Computed values

TiN [Fm-3m, #225], same cell size and shape as ZrN; PBEsol; nearest-neighbor distance averaged over all atoms 2.272 Å; mean distance between the titanium site and the 6 closest atoms 2.272 Å
MnP-type NiGe, ε = -2.25% along [100], all other strain components zero; PBE; nearest-neighbor distance averaged over all atoms 2.337 Å; minimum first-shell distance around Ge 2.337 Å; maximum first-shell Ge–neighbour separation r_max 2.511 Å
PdKCsF6 [F-43m, #216], same cell size and shape as CsKNiF6; PBEsol; nearest-neighbor distance averaged over all atoms 2.169 Å; mean distance between the palladium site and the 6 closest atoms 1.924 Å
FeB-type TiSi [Pnma], -3.6% uniaxial strain along [100], other dimensions held; LDA; nearest-neighbor distance averaged over all atoms 2.436 Å; minimum first-shell distance around Ti 2.505 Å; maximum first-shell Ti–neighbour separation r_max 2.672 Å
GeS, sheet, +1.6% uniaxial strain in its plane, at right angles to a shortest lattice vector, other dimensions held; PBEsol; nearest-neighbor distance averaged over all atoms 2.376 Å; distance between the outermost atomic planes 2.423 Å; minimum first-shell distance around Ge 2.376 Å; maximum first-shell Ge–neighbour separation r_max 2.506 Å
W2GaCuO8 [P2, #3], -4.5% biaxial (001) strain at constant perpendicular cell length; PBE; nearest-neighbor distance averaged over all atoms 1.872 Å; minimum first-shell distance around O 1.811 Å; maximum first-shell O–neighbour separation r_max 2.103 Å
AlHgO2 [R-3m, #166], same cell size and shape as AgAlO2; PBEsol; nearest-neighbor distance averaged over all atoms 2.069 Å; mean distance between the mercury site and the 12 closest atoms 2.729 Å
Al3Ta3As8 [P-6], on the lattice of Al3V3As8; PBEsol; nearest-neighbor distance averaged over all atoms 2.448 Å; mean distance between the tantalum site and the 5 closest atoms 2.563 Å
antifluorite Na2Se, +2% biaxial (110) strain at constant perpendicular cell length; PBEsol; nearest-neighbor distance averaged over all atoms 2.952 Å; minimum first-shell distance around Na 2.952 Å; maximum first-shell Na–neighbour separation r_max 2.982 Å
ordered Hf0.25Ti0.75O2 [P2/m, #10], -1.5% biaxial (001) strain at constant perpendicular cell length; PBEsol; nearest-neighbor distance averaged over all atoms 1.950 Å; minimum first-shell distance around Hf 2.022 Å; maximum first-shell Hf–neighbour separation r_max 2.063 Å
Ge [P43212], +2.4% uniaxial strain along [110], other dimensions held; PBE; nearest-neighbor distance averaged over all atoms 2.537 Å; minimum first-shell distance around Ge 2.535 Å; maximum first-shell Ge–neighbour separation r_max 2.567 Å
spinel Ga2MgO4, +2% biaxial (001) strain at constant perpendicular cell length; PBE; nearest-neighbor distance averaged over all atoms 2.027 Å; minimum first-shell distance around Ga 2.033 Å; maximum first-shell Ga–neighbour separation r_max 2.058 Å
PtHfS4 [P2/m, #10], ε = -4.5% along [001], all other strain components zero; PBE+D3(BJ); nearest-neighbor distance averaged over all atoms 2.432 Å; minimum first-shell distance around Pt 2.412 Å; maximum first-shell Pt–neighbour separation r_max 2.432 Å
BiSbGa2Te6, 2D slab, in-plane εxx = εyy = +1.5%; PBE; nearest-neighbor distance averaged over all atoms 2.721 Å; distance between the outermost atomic planes 8.684 Å; minimum first-shell distance around Bi 2.990 Å; maximum first-shell Bi–neighbour separation r_max 3.400 Å
WMoSSe3 [Cm], +1.8% shear strain between [010] and [100]; PBE+D3(BJ); nearest-neighbor distance averaged over all atoms 2.467 Å; minimum first-shell distance around Se 2.523 Å; maximum first-shell Se–neighbour separation r_max 2.538 Å
AgNiSi4 [P4/mmm, #123], -3% biaxial (001) strain at constant perpendicular cell length; PBEsol; nearest-neighbor distance averaged over all atoms 2.355 Å; minimum first-shell distance around Ag 2.596 Å; maximum first-shell Ag–neighbour separation r_max 2.596 Å
BaFeO3 [P63/mmc], +2.25% shear strain between [1-100] and [11-20]; PBEsol; nearest-neighbor distance averaged over all atoms 2.061 Å; minimum first-shell distance around Ba 2.793 Å; maximum first-shell Ba–neighbour separation r_max 2.998 Å
CrW3O12 [Pmm2, #25], same cell size and shape as W3MoO12; PBEsol (remark: doubtful); nearest-neighbor distance averaged over all atoms 1.790 Å; mean distance between the chromium site and the 5 closest atoms 1.770 Å
brookite TiO2, +2.4% biaxial (001) strain at constant perpendicular cell length; PBEsol; nearest-neighbor distance averaged over all atoms 1.906 Å; minimum first-shell distance around O 1.884 Å; maximum first-shell O–neighbour separation r_max 2.086 Å
A-type La2O3, +2.25% [1-100]/[11-20] shear strain; PBEsol; nearest-neighbor distance averaged over all atoms 2.411 Å; minimum first-shell distance around O 2.347 Å; maximum first-shell O–neighbour separation r_max 2.728 Å
WNbS3Se [P3m1, #156], -2.4% biaxial (0001) strain at constant perpendicular cell length; PBE+D3(BJ); nearest-neighbor distance averaged over all atoms 2.440 Å; minimum first-shell distance around S 2.400 Å; maximum first-shell S–neighbour separation r_max 2.440 Å
GeSi4C4Sn [Imm2], +2% biaxial strain in the (001) plane, other dimensions held; PBE; nearest-neighbor distance averaged over all atoms 2.016 Å; minimum first-shell distance around Si 1.894 Å; maximum first-shell Si–neighbour separation r_max 1.979 Å
Al3PAs2 [P63mc, #186], same cell size and shape as Ga3PAs2; PBEsol; nearest-neighbor distance averaged over all atoms 2.403 Å; mean distance between the aluminum site and the 4 closest atoms 2.419 Å
Co6ZnGeC2 [P4/mmm], +1.6% biaxial strain in the (001) plane, other dimensions held; LDA; nearest-neighbor distance averaged over all atoms 1.985 Å; minimum first-shell distance around C 1.802 Å; maximum first-shell C–neighbour separation r_max 1.858 Å